1. HgSnSe (Cmme, #67): r²SCAN+rVV10 average atomic basin volume of mercury from Bader analysis 27.3 Å^3, average atomic basin volume of tin from Bader analysis 23.2 Å^3, average atomic basin volume of selenium from Bader analysis 29.1 Å^3
2. Y8SnGe3Te4 (R-3m): r²SCAN+rVV10 Y 4d partial density of states at the Fermi level per eV per Y atom 0.13, Sn 5s partial density of states at the Fermi level per eV per Sn atom 0.00, Sn 5p partial density of states at the Fermi level per eV per Sn atom 0.16, Ge 4s partial density of states at the Fermi level per eV per Ge atom 0.00, Ge 4p partial density of states at the Fermi level per eV per Ge atom 0.11, Te 5s partial density of states at the Fermi level per eV per Te atom 0.00